{"compound": "OH-terminated amorphous InGaZnO4 (6.9 OH nm⁻²)", "system": "Zn atom (bonded to 2 C, and to O of the surface) of intact adsorbed ZnMe2, surface coverage 0.86 nm⁻²", "method": "PBEsol ΔSCF on r²SCAN+rVV10 geometries", "remark": "not checked against measurements; one small patch, and a learned potential made the glass; the surface is metastable, as it has a lower form", "core-level Zn 2p3/2 binding-energy shift (relative to Zn bonded to 2 C in gaseous ZnMe2) [eV]": -2.27}
{"compound": "fluorinated wurtzite ZnO(10-10), with 11.9 F per nm²", "system": "surface Zn atom (bonded to 2 F and O, and to Cl of the adsorbate; 1.4 Å below the adsorbate-free surface's top heavy atom) beside reacted HfCl4 (split into Cl3Hf (on F, O and Zn) and Cl (on Zn)), surface coverage 0.75 nm⁻²", "method": "r²SCAN ΔSCF on r²SCAN+rVV10 geometries", "remark": "its lab check passed, but had no case like this; the surface is metastable, as it has a lower form; other products may be lower", "zinc 2p3/2 core-electron binding energy shift (ΔCEBE) from the same level in the substrate [eV]": 1.23, "Zn 2p3/2 BE shift from the substrate line (initial-state part only) [eV]": 0.66, "core-hole screening contribution to the Zn 2p3/2 BE shift relative to the substrate signal [eV]": 0.57}